CoPdMnNi (space group R3m, No. 160) (1 + 1 superlattice) was studied in HSE (remark: doubtful: it relaxed to a cell whose proportions differ from the given one's by over 8%), where its calculated band gap equals 0.0 eV. MnCrB4 (space group P6/mmm, No. 191) (2 + 2 superlattice) was studied in HSE, where its calculated band gap equals 0.0 eV. Zr4SeS (space group C2/m) was studied in HSE12s, where its calculated band gap equals 0.0 eV. Within r²SCAN, TaCo2 (space group Fd-3m, No. 227) is found to have a calculated band gap of 0.0 eV. Within MS-PBEl, fluorite-type SnO2 (space group Fm-3m, No. 225) is found to have a calculated band gap of 0.3 eV. When SnO2 (rutile, P42/mnm) is measured, the band gap is 3.7 eV (0 K). Within DD-r2SCANH, BaMgSbH (space group P4/nmm, No. 129) is found to have a calculated band gap of 1.7 eV. Within CAM-B3LYP, CsRbZn2SbP (space group P-3m1, No. 164) (2 + 2 superlattice) (remark: doubtful: differences from other cells or methods may come from unequal k-meshes, smearings or other settings) is found to have a calculated band gap of 2.8 eV. SnPbMg2Se2Te2 (space group P3m1) (2 + 2 superlattice) was studied in HSE, where its calculated band gap equals 1.4 eV.